{"compound": "amorphous sp² network of BN", "system": "one Ne atom, one amorphous cell, at its B9N9 ring bottleneck, nearest atom 2.17 Å from the center in the gas-free matrix, minimum penetrant–matrix distance Ne–N 2.36 Å", "method": "r2SCAN on r2SCAN+rVV10 geometries", "remark": "not checked against measurements; the glass is a bond-switching model; counted from a lower form of the glass", "barrier to diffusion (highest point of the easiest path through the glass, relative to the lowest site) [eV]": 0.65}